Calculated properties

Q: What does r2SCAN+U give for FeAsO4 [P21/c]?
A: The bulk modulus is 40 GPa.

Q: What does DFT (r2SCAN) give for BiOF [Pnma]?
A: The net moment is 0.0 μB/atom.

Task: estimate the DFT (r2SCAN) result for Sm2MoSiO8 [I-4].
Answer: volume 12 Å³/atom

Q: What does DFT (PBE) give for Be3CO2N2 [P-4m2]?
A: The energy of formation is -1.4 eV/atom.

Q: What does DFT (PBE) give for ZrCo3Be2 [P6/mmm]?
A: The volume is 11 Å³/atom.

Task: estimate the DFT (r2SCAN) result for Pt5SbTe4 [R3m].
Answer: volume 23 Å³/atom

Task: estimate the DFT (r2SCAN) result for NaLaRuH6 [F-43m].
Answer: density 4.61 g/cm³ and cohesive energy 3.41 eV/atom

Q: What does DFT (r2SCAN) give for IrO3 [R-3c]?
A: The volume is 11 Å³/atom.